PET-MAD-S 1.6 (machine-learned potential) predicts that Al₄NP₃ (P4̄3m) has a lowest optical phonon frequency at Γ (imaginary shown as negative) of 175.9 1/cm.

GGA-PBE gives the gold nickel oxide AuNiO₂ (P4̄m2) a DOS within ~0.2 eV of E_F of 0.621 states/eV per atom.

GGA-PBE gives ordered Ba₀.₅Ca₀.₅VO₃ (P6̄m2) a net magnetic moment μ of 0.0 μB per atom.

r²SCAN predicts that the mercury zinc telluride HgZn₂Te₃ (P6₃mc) has a m_h* (harmonic average over directions) of 0.180 m0, a G_Hill of 19.75 GPa, a Hill-averaged Young's modulus of 51.76 GPa, a second-order elastic constant C11 of 71.42 GPa and a second-order elastic constant C12 of 33.84 GPa.

LDA (VWN) gives gamma2-CoZn₁₃ a DOS within ~0.4 eV of E_F of 0.241 states/eV per atom.

PET-OMAD-S (machine-learned potential) predicts that AlAs₂In₅P₄ (Cm) has an average volume per atom of 25 Å³ per atom.

optB88-vdW gives AlB3N4 (Pmm2) (at 8 GPa) (remark: doubtful) a m_h* (harmonic average over directions) of 1.194 m0.

GGA-PBE predicts that C₂SiW (Pm) has a unit-cell edge length a of 5.692 Å, a cell parameter along the b axis of 3.146 Å, a c-axis length of 13.18 Å, a mass density of 8.304 g/cm³, a mean nearest-neighbour distance of 1.916 Å and a conventional-cell β of 91.81 degrees.

GGA-PBE predicts that VNbCN (P3m1) (+3% biaxial strain in the (11-20) plane, other dimensions held) has a DOS within ~0.2 eV of E_F of 0.554 states/eV per atom, an average electron speed at the Fermi level of 3.208 10⁵ m/s, an E_strain of 37.26 meV per atom and a mean in-plane stress (negative in compression) of 18.91 GPa.

LDA gives the tin magnesium sulfide SnMgS₂ (P4mm) a m_h* (harmonic average over directions) of 0.709 m0.

PBE+SOC predicts that Ti2HfTa2Si5 (R3m) has a DOS within ~0.2 eV of E_F of 0.570 states/eV per atom.

GGA-PBEsol predicts that CaWO3 (Pm-3m) has an average volume per atom of 12 Å³ per atom.

TPSS gives ordered K₀.₅Li₀.₅NbS₃ (R32) (remark: doubtful: it includes the strain energy of another functional's geometry) a ΔE_f of -0.9 eV/atom.

SCAN gives anatase O₂Ti (I4₁/amd) (-1% strain applied along the [110] axis) an E_strain of 0.807 meV per atom and a longitudinal stress in uniaxial tension (+) or compression (−) of -1.877 GPa.

GGA-PBE predicts that B₃C₃La₃V₂ (P6₃/m) has a unit-cell edge length a of 8.820 Å and a c-axis length of 5.218 Å.

r²SCAN gives Fe2Co3Pt3 (P-4m2) a net magnetic moment μ of 1.6 μB per atom.

LDA predicts that the tantalum titanium silicide TaTi₃Si₄ (Pmmm) (+1.2% biaxial strain parallel to (100)) has a DOS within ~0.2 eV of E_F of 0.574 states/eV per atom, an E_strain of 2.585 meV per atom and a mean in-plane stress (negative in compression) of 2.709 GPa.

GGA-PBE predicts that the W-Al compound WAl₄ (Cm) (-0.5% biaxial strain parallel to (010)) has an E_strain of 0.697 meV per atom and a mean in-plane stress (negative in compression) of -1.327 GPa.

GGA-PBEsol predicts that GeSi₂ (I4̄m2) (-1% biaxial strain parallel to (001)) has a unit-cell edge length a of 3.864 Å, a c-axis length of 16.66 Å, a mass density of 3.438 g/cm³, a mean nearest-neighbour distance of 2.373 Å, a minimum first-shell coordination distance d_min of Si of 2.356 Å and a longest Si bond length in the first coordination shell of 2.393 Å.

r²SCAN gives BaSrZrSnO6 (Pmmm) a ΔE_f of -3.0 eV/atom.

LDA predicts that Al₆As₅P (Pm) (-3% biaxial strain parallel to (001)) has an electron band mass of 0.30 m0.

PBEsol+D3 gives ordered In₀.₅Ga₀.₅Sb (P3m1) (remark: doubtful) a G_Hill of 23.51 GPa, a Hill-averaged Young's modulus of 60.87 GPa, a second-order elastic constant C11 of 81.03 GPa, a second-order elastic constant C12 of 37.04 GPa, a second-order elastic constant C13 of 25.89 GPa and a second-order elastic constant C33 of 106.2 GPa.

PBE+D3(BJ) gives the tungsten titanium rhenium sulfide W₂TiReS₈ (P3m1) a largest single-site spin moment (m_max) of 0.293 μ_B.

PBE+D3(BJ) predicts that Al2SeS (P3m1) has a m_h* (harmonic average over directions) of 0.521 m0.

rSCAN predicts that ordered W₀.₅Mo₀.₅N (P6₃/mmc) (+1.5% biaxial strain parallel to (0001)) has a DOS within ~0.2 eV of E_F of 0.344 states/eV per atom.

rev-vdW-DF2 predicts that the titanium tantalum vanadium nitride Ti₃Ta₂VN₆ (Amm2) has a DOS within ~0.4 eV of E_F of 0.448 states/eV per atom.

GGA-PBEsol gives Ca3H2I4 (I4/mmm) (at 6 GPa) an average volume per atom of 30 Å³ per atom.

GGA-PBEsol predicts that the tin cadmium sulfide SnCdS₂ (P4/mmm) (+1% strain applied along the [100] axis) has a lowest optical phonon frequency at Γ (imaginary shown as negative) of 49.49 1/cm.

PBE+D3(BJ) gives ordered PbSi₀.₅Ge₀.₅N₂ (P3m1) (+2% (0001) biaxial strain, out-of-plane dimension fixed) a mean nearest-neighbour distance of 1.946 Å, a minimum first-shell coordination distance d_min of Pb of 2.271 Å and a longest Pb bond length in the first coordination shell of 2.275 Å.

MACE-MPA-0+D3(BJ) (machine-learned potential) predicts that the titanium zirconium sulfide Ti₂ZrS₆ (P3̄m1) has an average volume per atom of 20 Å³ per atom.

MACE-MPA-0 (machine-learned potential) predicts that the Cu-Al compound CuAl₇ (Pmmm) has a ΔE_f of 0.0 eV/atom.

GGA-PBEsol gives kesterite-type Cu₂S₄SnZn (sheared by +4.5% between the [001] and [110] axes) a mean nearest-neighbour distance of 2.303 Å, a minimum first-shell coordination distance d_min of Cu of 2.277 Å and a longest Cu bond length in the first coordination shell of 2.285 Å.